Within SevenNet-0 (machine-learned potential), Mg3Sc4Al (space group P4/mmm) is found to have a bulk elastic modulus of 56 GPa.

Mg$_{2}$GeO$_{4}$ (space group P$\bar{3}$m1) was studied in SevenNet-l3i5+D3(BJ) (machine-learned potential), where its bulk elastic modulus equals 116 GPa. As measured, Mg2GeO4 (phase not stated) has a bulk modulus of 179 GPa.

Within PET-OMat-S (machine-learned potential), Gd$_{2}$PdAl$_{4}$Si$_{2}$ (space group I4/mmm) is found to have a bulk elastic modulus of 91 GPa.

Within r2SCAN meta-GGA, SrMnWO$_{6}$ (space group P312) is found to have a bulk elastic modulus of 110 GPa.

Rb4ZrTiBi4 (space group I222) was studied in GGA-PBEsol, where its bulk elastic modulus equals 16 GPa.

Within SevenNet-0 (machine-learned potential), LiP$_{3}$O$_{8}$ (space group C2/m) is found to have a bulk elastic modulus of 45 GPa.

Within GGA-PBEsol, Cs$_{2}$SO$_{3}$ (space group P$\bar{3}$m1) is found to have a bulk elastic modulus of 24 GPa.

TiTaFeCo (space group F$\bar{4}$3m) was studied in r2SCAN meta-GGA, where its bulk elastic modulus equals 185 GPa.

BeMnO$_{2}$ (space group I$\bar{4}$2d) (same cell size and shape as BeCdO$_{2}$) was studied in GGA-PBEsol, where its bulk elastic modulus equals 108 GPa.

NiCo$_{6}$Ge (space group P$\bar{6}$m2) was studied in PET-OMat-S (machine-learned potential), where its bulk elastic modulus equals 181 GPa.

CaRhBr$_{6}$ (space group R$\bar{3}$) was studied in SevenNet-l3i5 (machine-learned potential), where its bulk elastic modulus equals 22 GPa.

WTi$_{2}$Si$_{2}$C$_{5}$ (space group R3m) was studied in PET-OMAD-S (machine-learned potential), where its bulk elastic modulus equals 193 GPa.

Within GGA-PBEsol, HgCoS$_{2}$ (space group R$\bar{3}$m) is found to have a bulk elastic modulus of 73 GPa.

CsCl-type ScAg was studied in DFT-LDA, where its bulk elastic modulus equals 103 GPa.

Within r2SCAN+D3(BJ), Sr$_{3}$Bi$_{2}$O$_{4}$Te$_{2}$ (space group R$\bar{3}$m) is found to have a bulk elastic modulus of 50 GPa.

Mg$_{2}$Hg$_{2}$Se$_{3}$Te (space group R3m) was studied in PET-OMat-S (machine-learned potential), where its bulk elastic modulus equals 40 GPa.